DFT-r2SCAN gives B at the Σ = 5 (210)[001] symmetric tilt grain boundary in bcc Mo (replacing Mo, 1.13 solute atoms per nm²) (remark: the solute changed the boundary's structure) a shortest boron-molybdenum distance of 2.28 Å, a Q_Bader of solute B of -1.11 e and a change in grain boundary normal expansion with respect to the clean boundary of -0.08 Å. DFT-r2SCAN gives interstitial B at the (112)[1-10] symmetric tilt grain boundary in C11b MoSi2 (2.44 solute atoms per nm²) a shortest boron-molybdenum distance of 2.19 Å, a shortest boron-silicon distance of 2.26 Å and a change in grain boundary normal expansion with respect to the clean boundary of 0.07 Å.